Crystal	Symmetry	System	Theory	Result
Ti3Zn2O	P4132	(221) surface	DFT-r2SCAN	surface formation energy 1.93 J/m^2
Cu2SiSe2S	Cmc21	-	r²SCAN+rVV10, quasi-harmonic to first order	r²SCAN orientation-averaged coefficient of linear thermal expansion at room temperature 10.0 10⁻⁶/K; average linear thermal expansion coefficient from 300 to 1000 K calculated with r2SCAN 10.8 10⁻⁶/K; r2SCAN-calculated mean Grüneisen constant at room temperature 1.21; (∂P/∂T)_V at room temperature (r2SCAN) 2.36 MPa/K
KHS2O7	P21/c, no. 14	-	DFT-r2SCAN	G 9 GPa; Young's modulus E 22 GPa
MnBi15Y16O48	P1, no. 1	-	DFT-r2SCAN	D_calc 7.16 g/cm³; cohesion energy 5.54 eV per atom